{"formula": "MgCd2S3", "sg": "P3m1", "xc": "HSE06@PBE", "calculated band gap [eV]": 2.55}
{"formula": "ZrAu5Sb", "sg": "P4/mmm", "xc": "AM05", "density of states within about 0.2 eV of the Fermi level [states/eV per atom]": 0.531}
{"formula": "HfTiZn2", "sg": "P4/mmm", "xc": "r2SCAN", "lattice constant a [Å]": 2.992, "lattice constant c [Å]": 3.691, "density [g/cm³]": 8.972, "mean distance to the nearest neighbour [Å]": 2.808, "mean distance from Ti to its 12 nearest neighbours [Å]": 2.869, "mean distance from Hf to its 12 nearest neighbours [Å]": 2.869}
{"formula": "InAl3P3As", "sg": "R3m", "xc": "SCAN", "calculated smallest direct gap [eV]": 2.269}
{"formula": "In2Ga5AlAs8", "sg": "P3m1", "xc": "HSE06", "electron effective mass [electron masses]": 0.06}
{"formula": "NaMnSb", "sg": "P4/nmm", "case": "-1.5% uniaxial strain along [100], other dimensions held", "xc": "PBEsol+DMFT", "largest lasting moment of a d shell in the paramagnet [μB]": 4.780, "largest instantaneous moment of a d shell [μB]": 4.803}
{"formula": "Ni4Au", "sg": "R-3m", "case": "at 6 GPa", "xc": "HSE06", "remark": "doubtful: the cell isn't fully relaxed", "magnetic moment [μB per atom]": 0.73}
{"formula": "SrCuGe", "sg": "P6_3/mmc", "xc": "r2SCAN", "lattice constant a [Å]": 4.165, "lattice constant c [Å]": 9.340, "density [g/cm³]": 5.296, "mean distance to the nearest neighbour [Å]": 2.721, "shortest distance from Ge to its first shell of neighbours [Å]": 2.405, "longest distance from Ge to its first shell of neighbours [Å]": 2.405}
{"formula": "AcAg2BS4", "sg": "I222", "case": "-3.6% uniaxial strain along [100], other dimensions held", "xc": "r2SCAN", "energy relative to the unstrained cell [meV/atom]": 10.11, "uniaxial stress, positive in tension [GPa]": -4.609}
{"formula": "CaB2HfO6", "sg": "R-3c", "case": "-3.6% biaxial strain in the (0001) plane, other dimensions held", "xc": "r2SCAN", "energy relative to the unstrained cell [meV/atom]": 33.85, "mean in-plane stress, positive in tension [GPa]": -14.43}
{"formula": "Zr2Al", "sg": "I4/mcm", "case": "+4.5% uniaxial strain along [100]", "xc": "EAM (force field)", "lowest optical phonon at the zone centre (negative if imaginary) [cm⁻¹]": 44.48}
{"formula": "Hf3FeCo2Pt6", "sg": "C2/m", "xc": "HISS", "magnetic moment [μB per atom]": 0.50}
{"formula": "MgPb2SSe2", "sg": "Cmc2_1", "xc": "rSCAN", "formation energy [eV per atom]": -0.92}
{"formula": "K2InH5", "sg": "P4/mmm", "xc": "LDA", "lowest optical phonon at the zone centre (negative if imaginary) [cm⁻¹]": 70.80}
{"formula": "scheelite-type LuVO4", "sg": "I4_1/a", "case": "-1% biaxial strain in the (110) plane", "xc": "r2SCAN", "lowest optical phonon at the zone centre (negative if imaginary) [cm⁻¹]": 114.3, "mean electronic relative permittivity": 4.888, "long-wavelength refractive index (mean over directions)": 2.211}
{"formula": "Ta2MnRu", "sg": "Fm-3m", "xc": "HSE06", "density of states within about 0.2 eV of the Fermi level [states/eV per atom]": 0.373, "mean Fermi velocity [10⁵ m/s]": 5.197, "shear modulus (Hill average) [GPa]": 135.6, "Young's modulus (Hill average) [GPa]": 348.3, "elastic constant C11 [GPa]": 481.8, "elastic constant C12 [GPa]": 162.2}